Calculated properties

Calculations on the (100) surface of BiPO4 (Cmcm) (10.5 Å film) with LDA yield a surface energy per unit area of 0.6 J/m^2.
With PBE, we obtain for a fluorite-type NiSi2(111) slab (15.6 Å thick) (remark: doubtful: it includes the strain energy of another functional's geometry) a surface energy per unit area of 1.0 J/m^2.
With PET-MAD-S 1.6 (machine-learned potential), we obtain for a tetragonal LuNi2B2C(100) slab (I4/mmm) (5.1 Å thick) a surface energy per unit area of 2.4 J/m^2.
With optB88-vdW, we obtain for the (001) surface of MnP-type NiSi (Pnma) (8.3 Å film) (remark: doubtful: it includes the strain energy of another functional's geometry) a surface energy per unit area of 2.0 J/m^2.
With PBE+D3(BJ), we obtain for an orthorhombic AuCuIn(001) slab (Cmcm) (11.3 Å thick) (remark: doubtful: it includes the strain energy of another functional's geometry) a surface energy per unit area of 1.3 J/m^2.
Calculations on an orthorhombic YAlSi(110) slab (Cmcm) (7.5 Å thick) with PBE yield a surface energy per unit area of 1.4 J/m^2.
With PET-OMat-S (machine-learned potential), we obtain for the (100) surface of beta-tin-type InSb (I-4m2) (17.9 Å film) a surface energy per unit area of 0.3 J/m^2.
With RPBE, we obtain for a tetragonal Ta2Si(101) slab (I4/mcm) (9.8 Å thick) (remark: doubtful: it includes the strain energy of another functional's geometry) a surface energy per unit area of 2.4 J/m^2.